LaSn in Cmcm, (001)-oriented surface, t_film = 11.0 Å; hybrid DFT (HSE06) (remark: doubtful: it includes the strain energy of another functional's geometry); surface formation energy: 0.83 J m⁻²
Ta3WRu2 in Imma, (001)-oriented surface, t_film = 20.1 Å; HISS (remark: doubtful: it includes the strain energy of another functional's geometry); surface formation energy: 3.38 J m⁻²
BaAu2Ga2 in I4/mmm, (100) surface, 4.5 Å film; WC (remark: doubtful: it includes the strain energy of another functional's geometry); surface formation energy: 0.98 J m⁻²
Ti2Cu3Al in Cmmm, (100)-oriented surface, t_film = 6.2 Å; DFT-PBEsol; surface formation energy: 1.88 J m⁻²
alpha2-trititanium aluminide, (10-10)-oriented surface, t_film = 9.9 Å; PET-OMAD-S (machine-learned potential); surface formation energy: 2.13 J m⁻²
Ti4Ru5Ga in P4/mmm, (110)-oriented surface, t_film = 8.6 Å; hybrid DFT (HSE06) (remark: doubtful: it includes the strain energy of another functional's geometry); surface formation energy: 2.89 J m⁻²
Y6Zn5Al in Cmmm, (010)-oriented surface, t_film = 7.5 Å; DFT (r2SCAN); surface formation energy: 1.14 J m⁻²
CuInGa3 in P2_1/m, (010)-oriented surface, t_film = 7.8 Å; HSEsol (remark: doubtful: it includes the strain energy of another functional's geometry); surface formation energy: 0.80 J m⁻²